{"compound": "CsRbSnCl6", "space_group": "F-43m", "method": "PBE", "effective mass of electrons [m_0]": 0.63}